Computed values

With r2SCAN meta-GGA, we obtain for YSc<sub>2</sub>Pd<sub>4</sub>Zn in R-3m, rhombohedral a lattice constant a of 4.593 Å and a lattice constant c of 23.63 Å.

Calculations on a neutral Zr interstitial in ZrPt2Si2 in P4/nmm (40-atom cell) with optB88-vdW yield a density of states within about 0.4 eV of the Fermi level of 0.438 states/eV per atom.

With WC, we obtain for YTe<sub>2</sub>(100) in P4/nmm, tetragonal (19.7 Å thick film) a work function of 5.2 eV.

Calculations on substitutional C on the O site (3-fold site) in M'-GdTaO<sub>4</sub> (6.25% C-doped) with r2SCAN meta-GGA yield a calculated gap between filled and empty levels of 1.615 eV.

Calculations on Sr<sub>5</sub>Ge<sub>2</sub>Si in I4/mcm, tetragonal with DFT (PBEsol) yield a density of states within about 0.4 eV of the Fermi level of 0.514 states/eV per atom.

With r2SCAN meta-GGA, we obtain for SrMg<sub>2</sub>Zn<sub>2</sub>O<sub>5</sub> in C2/m, monoclinic a mean distance from Mg to its 5 nearest neighbours of 2.141 Å and a mean distance from Zn to its 5 nearest neighbours of 2.091 Å.

With HSE06 hybrid DFT, we obtain for Rh<sub>2</sub>Ge(100) in Pnma, orthorhombic (5.4 Å thick film) a calculated band gap of 0.0 eV.

Calculations on the (100) surface of Mg3Pt7 in C2/m (13.9 Å film) with r2SCAN meta-GGA yield a work function of 4.1 eV.

With r2SCAN meta-GGA, we obtain for Hf2AgPdCu2 in I4/mmm a longitudinal speed of sound in a polycrystal of 4.377 km/s, a transverse speed of sound in a polycrystal of 2.182 km/s and an elastic Debye temperature of 287.8 K.

Calculations on Ag<sub>8</sub>Sb(100) in I4/mmm, tetragonal (8.7 Å thick film) with DFT (PBEsol) yield a surface energy of 1.0 J/m2.

With r2SCAN meta-GGA, we obtain for LaPt(110) in Fm-3m, cubic (8.4 Å thick film) a work function of 3.2 eV.

With vdW-DF-cx, we obtain for substitutional Ni on the Co site in a sheet of AuCoF<sub>6</sub> (1 in every 4 substituted) an ionization energy of 7.8 eV.

With HSE06 hybrid DFT, we obtain for substitutional Co on the Mo site in A15 Mo<sub>3</sub>Al in Pm-3n, cubic (16.7% Co-doped) a density of states within about 0.4 eV of the Fermi level of 0.361 states/eV per atom, a spin polarisation near the Fermi level of 12.82 %, a net spin moment of the cell of 1.754 μB and a largest spin moment on one atom of 2.043 μB.

With r2SCAN meta-GGA, we obtain for the (010) surface of Al2AsSb in Pmc21 (7.2 Å film) an ionization energy of 5.0 eV.

With BEEF-vdW, we obtain for Mn<sub>4</sub>RhCo<sub>3</sub>(100) in I4/mmm, tetragonal (6.1 Å thick film) (remark: doubtful: it includes the strain energy of another functional's geometry) a surface energy of 2.3 J/m2.

With mBEEF, we obtain for the (110) surface of La5SnTe4 in I4/m (14.4 Å film) a work function of 2.8 eV.